With DFT (PBEsol), we obtain for a neutral vacancy on the N sublattice (VN) (site 4 of 4) in α-germanium nitride (28-atom cell) (remark: doubtful: the moment doesn't fit the electron count, so bands are partly filled on this k-mesh) a net spin moment of the cell of 0.552 μB and a largest spin moment on one atom of 0.027 μB. Calculations on Mg incorporated on the Ti sublattice (MgTi) in ordered Hf0.5Ti0.5Si2 (#22) (1 in 6) with DFT (PBE) yield a substitution energy of 2.58 eV. Calculations on a (001)-oriented film of scandium nitride (about 14 Å thick, with In for the outermost Sc) with DFT (PBE) yield an electron affinity of 3.75 eV. With optB86b-vdW, we obtain for a (111) film of TiH2 (about 8 Å thick, with Cl for the outermost H) a density of states within about 0.2 eV of the Fermi level of 0.425 states/eV per atom. With DFT (PBEsol), we obtain for CaSr2F6(11-20) surface (#164) (5.9 Å film) (remark: doubtful: it includes the strain energy of another functional's geometry) a surface energy of 0.60 J/m2. With HSE03, we obtain for the (010) surface of Al5P2As3 (Cm) (5.9 Å film) an electron affinity of 5.04 eV. Calculations on A-type lutetia(10-11) surface (10.9 Å film) with DFT (PBE) yield a mean distance to the nearest neighbour of 2.098 Å, a distance between the film's outermost nuclei of 10.13 Å and a shortest distance between two atoms of 2.004 Å. With DFT (PBE), we obtain for WGeSi (#107) a density of states within about 0.2 eV of the Fermi level of 0.177 states/eV per atom, a mean Fermi velocity of 4.777 10⁵ m/s, a shear modulus (Hill average) of 155.6 GPa, a Young's modulus (Hill average) of 369.1 GPa, an elastic constant C11 of 359.2 GPa and an elastic constant C12 of 125.1 GPa. With MACE-MPA-0 (machine-learned potential), we obtain for the (10-10) surface of NiAu (R-3m) (6.5 Å film) a surface energy of 0.99 J/m2. Calculations on a neutral lattice vacancy (VSi) in silicon (32-atom cell) with DFT (PBEsol) (remark: doubtful: the moment doesn't fit the electron count, so bands are partly filled on this k-mesh) yield a net spin moment of the cell of 0.667 μB and a largest spin moment on one atom of 0.039 μB. With PBE+D3(BJ), we obtain for a neutral vacancy on the S sublattice (VS) (site 1 of 3) in ordered Hf0.5Zr0.5S1.5Te0.5 (#156) (24-atom cell) a density of states within about 0.4 eV of the Fermi level of 0.412 states/eV per atom. Calculations on a neutral Hf vacancy in HfTi3N4 (R-3m) (32-atom cell, from the pure elements) with PET-OMAD-S (machine-learned potential) yield a defect formation energy of 2.73 eV. With hybrid DFT (HSE06), we obtain for Cl substituting for O in monoclinic NaOH (P21/m) (1 in 8) a calculated widest gap near the Fermi level of 3.666 eV and a calculated gap between filled and empty levels of 0.000 eV. With PET-OMat-S (machine-learned potential), we obtain for InMg5(10-10) surface (#189) (4.8 Å film) a surface energy of 0.69 J/m2. Calculations on a neutral native Se interstitial (Se_i) in CdCu2SiSe4 (#82) (32-atom cell, from the pure elements) with PET-OMAD-S (machine-learned potential) yield a defect formation energy of 1.82 eV. With r2SCAN+D3(BJ), we obtain for GeSeS (#24) a mean electron mass of 0.52 m_e.